Computed values

ilmenite-type ZnSiO3 [R-3], Na-on-Zn substitution (Na(Zn)), site fraction 1/8 by r²SCAN+D3(BJ)-ATM -> substitution energy E_sub 1.73 eV
AlB5P5As [Pm], neutral vacancy on the P sublattice (V(P)) (site 3 of 5), 24 atoms per supercell, pure elements as reference by SevenNet-l3i5 (machine-learned potential) (remark: doubtful: the cell, or its vacuum, may be too small for this result) -> formation enthalpy 3.58 eV
Ni7As2Te(100) slab [I4/mmm], film thickness 5.7 Å by HSE06 (remark: doubtful: it includes the strain energy of another functional's geometry) -> specific surface energy 1.11 J m-2
Ti2HfN3 [C2/m] by WC -> DOS near EF (about ±0.4 eV) 0.386 states/eV per atom